Computed values

## As4 F2 Hf2 O13 (C2, monoclinic)
r²SCAN+rVV10 results
theoretical density: 4.51 g cm⁻³
E_hull (compound itself excluded from the hull): 43 meV/atom
cohesive energy of the solid: 5.23 eV per atom

## HgThTe (P4/nmm)
r²SCAN+rVV10 results
theoretical density: 10.90 g cm⁻³
E_hull (compound itself excluded from the hull): 63 meV/atom
cohesive energy of the solid: 4.08 eV per atom
DOS at the Fermi level: 0.94 per eV per atom

## H6 Li1 Pr2 Rb1 (P4/nmm, tetragonal)
DFT (PBE) results
theoretical density: 3.84 g cm⁻³
E_hull (compound itself excluded from the hull): 55 meV/atom
DOS at the Fermi level: 0.20 per eV per atom

## Ba5 F4 Te3 (P4/mmm, tetragonal)
r2SCAN meta-GGA results
theoretical density: 5.49 g cm⁻³
E_hull (compound itself excluded from the hull): 30 meV/atom
cohesive energy of the solid: 4.84 eV per atom

## Ir1 Ta2 (I4/mcm, tetragonal)
DFT (PBE) results
theoretical density: 17.42 g cm⁻³
E_hull (compound itself excluded from the hull): 97 meV/atom
cohesive energy of the solid: 8.29 eV per atom
DOS at the Fermi level: 0.87 per eV per atom

## Ga2Cr3O8 (R-3m)
r²SCAN+U results
theoretical density: 5.20 g cm⁻³
E_hull (compound itself excluded from the hull): 74 meV/atom
DOS at the Fermi level: 0.21 per eV per atom

## Ca1 F6 Li2 Sr1 (P21/m, monoclinic)
r2SCAN meta-GGA results
theoretical density: 3.71 g cm⁻³
E_hull (compound itself excluded from the hull): 39 meV/atom
cohesive energy of the solid: 5.01 eV per atom

## Co2 Np3 Si4 (C2/m, monoclinic)
r2SCAN meta-GGA results
theoretical density: 9.68 g cm⁻³
E_hull (compound itself excluded from the hull): 15 meV/atom
cohesive energy of the solid: 5.16 eV per atom
DOS at the Fermi level: 0.55 per eV per atom

## rubidium hexafluorotitanate (P-3m1, trigonal)
r²SCAN+U results
theoretical density: 3.83 g cm⁻³
E_hull (compound itself excluded from the hull): -67 meV/atom
lab value: density 3.6 g/cm³

## Al1 B2 Be2 (R-3m, rhombohedral)
r2SCAN meta-GGA results
theoretical density: 2.46 g cm⁻³
E_hull (compound itself excluded from the hull): 186 meV/atom
cohesive energy of the solid: 4.61 eV per atom
DOS at the Fermi level: 0.21 per eV per atom

## H6 Li1 Mn1 Sr2 (Fm-3m, cubic)
DFT (PBE) results
theoretical density: 3.82 g cm⁻³
cohesive energy of the solid: 2.65 eV per atom

## Co4NiPt (P21/m)
r2SCAN meta-GGA results
theoretical density: 11.73 g cm⁻³
E_hull (compound itself excluded from the hull): 16 meV/atom
cohesive energy of the solid: 4.94 eV per atom
DOS at the Fermi level: 0.58 per eV per atom

## Lu2MnSe4 (Fd-3m)
r²SCAN+rVV10 results
theoretical density: 6.55 g cm⁻³
E_hull (compound itself excluded from the hull): 9 meV/atom
cohesive energy of the solid: 5.10 eV per atom

## Ag1 Cd1 Cs1 P4 (I-4m2, tetragonal)
HSEsol results
theoretical density: 4.85 g cm⁻³
E_hull (compound itself excluded from the hull): 130 meV/atom

## CsC2N3 (Imm2)
r2SCAN meta-GGA results
theoretical density: 2.25 g cm⁻³
E_hull (compound itself excluded from the hull): 152 meV/atom
cohesive energy of the solid: 5.14 eV per atom

## cesium nitrite (Amm2, orthorhombic)
r²SCAN+rVV10 results
theoretical density: 3.79 g cm⁻³
cohesive energy of the solid: 3.86 eV per atom
lab value: CsNO2 (cubic, Pm-3m): density 3.5 g/cm³

## C8 Nb9 S2 (P-3m1, trigonal)
DFT (PBE) results
theoretical density: 6.76 g cm⁻³
E_hull (compound itself excluded from the hull): 30 meV/atom
cohesive energy of the solid: 7.57 eV per atom
DOS at the Fermi level: 0.38 per eV per atom

## Er1 Os1 Si1 (Cmcm, orthorhombic)
r2SCAN meta-GGA results
theoretical density: 12.04 g cm⁻³
DOS at the Fermi level: 0.636 per eV per atom

## Eu2 In1 N1 (R-3m, rhombohedral)
r2SCAN meta-GGA results
theoretical density: 7.51 g cm⁻³
E_hull (compound itself excluded from the hull): 88 meV/atom
cohesive energy of the solid: 3.72 eV per atom
DOS at the Fermi level: 1.54 per eV per atom

## Cr3 Si2 V3 (R32, rhombohedral)
r2SCAN meta-GGA results
theoretical density: 6.35 g cm⁻³
E_hull (compound itself excluded from the hull): 5 meV/atom
cohesive energy of the solid: 4.62 eV per atom
DOS at the Fermi level: 0.43 per eV per atom

## Be1 Ni2 Si1 (P21, monoclinic)
DFT (PBE) results
theoretical density: 6.23 g cm⁻³
E_hull (compound itself excluded from the hull): -42 meV/atom
cohesive energy of the solid: 4.98 eV per atom
DOS at the Fermi level: 0.27 per eV per atom

## C4 Hf1 Ta2 U1 (R-3m, rhombohedral)
DFT (PBE) results
theoretical density: 13.95 g cm⁻³
E_hull (compound itself excluded from the hull): -3 meV/atom
cohesive energy of the solid: 8.20 eV per atom
DOS at the Fermi level: 0.56 per eV per atom

## MnFe2S4 (Fd-3m)
r2SCAN meta-GGA results
theoretical density: 3.82 g cm⁻³
cohesive energy of the solid: 4.14 eV per atom
DOS at the Fermi level: 0.10 per eV per atom

## N3 Ta1 Zr1 (R-3, rhombohedral)
r2SCAN meta-GGA results
theoretical density: 8.56 g cm⁻³
cohesive energy of the solid: 7.07 eV per atom